Calculations on TaTiN2 (P4/mmm) with DFT-r2SCAN yield a color coordinate L* of 95, a CIELAB a* of 0.00, a CIELAB b* (+ yellow, − blue) of 8 and a C* (CIELAB color) of 8.
Calculations on Cu2Yb (P6_3/mmc) with DFT-r2SCAN yield a color coordinate L* of 81, a CIELAB a* of 2, a CIELAB b* (+ yellow, − blue) of 5 and a C* (CIELAB color) of 5.
With DFT-r2SCAN, we obtain for BiNi2Y6 (Immm) a color coordinate L* of 74, a CIELAB a* of 1, a CIELAB b* (+ yellow, − blue) of -1 and a C* (CIELAB color) of 2.
Calculations on Cu4Si (Imma) with DFT-r2SCAN yield a color coordinate L* of 81, a CIELAB a* of 1, a CIELAB b* (+ yellow, − blue) of 10 and a C* (CIELAB color) of 10.
Calculations on TlScPo2 (R-3m) with r²SCAN+rVV10 yield a color coordinate L* of 72, a CIELAB a* of -1, a CIELAB b* (+ yellow, − blue) of -2 and a C* (CIELAB color) of 3.
Calculations on SnCuZr (P6_3/mmc) with DFT-r2SCAN yield a color coordinate L* of 74, a CIELAB a* of 0.00, a CIELAB b* (+ yellow, − blue) of 3 and a C* (CIELAB color) of 3.
With DFT-r2SCAN, we obtain for Pd5Zr4Ca (P4/mmm) a color coordinate L* of 75, a CIELAB a* of 4, a CIELAB b* (+ yellow, − blue) of 20 and a C* (CIELAB color) of 21.
Calculations on Sn2Ir2La (P2_1/m) with DFT-r2SCAN yield a color coordinate L* of 75, a CIELAB a* of 4, a CIELAB b* (+ yellow, − blue) of 4 and a C* (CIELAB color) of 5.
Calculations on PdCo2Y3 (P4/mmm) with DFT-r2SCAN yield a color coordinate L* of 75, a CIELAB a* of -1, a CIELAB b* (+ yellow, − blue) of 4 and a C* (CIELAB color) of 4.
With DFT-r2SCAN, we obtain for Pd8La2B (Amm2) a color coordinate L* of 80, a CIELAB a* of -2, a CIELAB b* (+ yellow, − blue) of 4 and a C* (CIELAB color) of 4.
Calculations on ZnAu2Ag6 (C2/m) with DFT-r2SCAN yield a color coordinate L* of 93, a CIELAB a* of 1, a CIELAB b* (+ yellow, − blue) of 10 and a C* (CIELAB color) of 10.
Calculations on Ti2GaSi3 (Amm2) with DFT-r2SCAN yield a color coordinate L* of 76, a CIELAB a* of 0.00, a CIELAB b* (+ yellow, − blue) of -1 and a C* (CIELAB color) of 1.
With DFT-r2SCAN, we obtain for PdNi4La2Sb3 (P-4m2) a color coordinate L* of 73, a CIELAB a* of -1, a CIELAB b* (+ yellow, − blue) of 5 and a C* (CIELAB color) of 5.
With DFT-r2SCAN, we obtain for RhNi2Zr5 (I4/mcm) a color coordinate L* of 79, a CIELAB a* of 2, a CIELAB b* (+ yellow, − blue) of 2 and a C* (CIELAB color) of 3.
With DFT-r2SCAN, we obtain for La2Au4Zn3Ga (P-4m2) a color coordinate L* of 83, a CIELAB a* of 1, a CIELAB b* (+ yellow, − blue) of 2 and a C* (CIELAB color) of 2.
Calculations on SnAuSr (Pnma) with DFT-r2SCAN yield a color coordinate L* of 76, a CIELAB a* of -4, a CIELAB b* (+ yellow, − blue) of -1 and a C* (CIELAB color) of 4.